DFT results

With r2SCAN, we obtain for Hf3Zr3FeBi2 in P-62m a shear modulus μ of 60.6 GPa, an E-modulus of 154 GPa, a ν of 0.27, a ρ_calc of 10.8 g/cm3, a B of 110 GPa and a universal elastic anisotropy index of 0.32.

Calculations on trigonal PuCu2P2 in P-3m1 with r2SCAN yield a Cu–P nearest-neighbor distance of 2.35 Å and a Pu–P nearest-neighbor distance of 2.81 Å.

With r2SCAN, we obtain for monoclinic Cs2Cd3F8 in C2/m a r2SCAN Eg w/o SOC of 4.48 eV.

With r²SCAN+rVV10 shifted to the HSE06 gap, we obtain for orthorhombic (H3O)Cl·5H2O in Pbcm a zero-frequency electronic refractive index of 1.49, an ε_inf of 2.21, an index of refraction at 589 nm of 1.50, a Δn (long-wavelength limit) of 0.046, a birefringence (λ = 589 nm) of 0.048 and a νd of 67.

Experiment gives MgSO3 (phase not stated) a formation enthalpy of -1007.8 kJ/mol, or -2.089 eV/atom (298 K). With r2SCAN, we obtain for monoclinic magnesium sulphite in P21/c a ΔEf of -2.00 eV atom⁻¹.

Calculations on triclinic ZnIn2Te2Se2 in P1 with r²SCAN+rVV10 yield an average atomic basin volume of zinc from Bader analysis of 16.0 Å³, an average atomic basin volume of indium from Bader analysis of 22.6 Å³, an average atomic basin volume of tellurium from Bader analysis of 40.7 Å³ and an average atomic basin volume of selenium from Bader analysis of 34.1 Å³.

Calculations on tetragonal Mg2HgZnSe4 in I-42m with r²SCAN+rVV10 yield a B0 of 55 GPa.

Calculations on rhombohedral Ta7Al6 in R-3m with r2SCAN (remark: metallic, and in good metals electrons carry most of the heat) yield a ratio of bulk to shear moduli (K/G) of 1.80, a longitudinal speed of sound of 5.28 km/s, a speed of sound (transverse waves) of 2.99 km/s, a mean sound velocity vm of 3.32 km/s, a characteristic Debye temperature Θ of 388 K and a minimum lattice thermal conductivity of 0.97 W/(m K).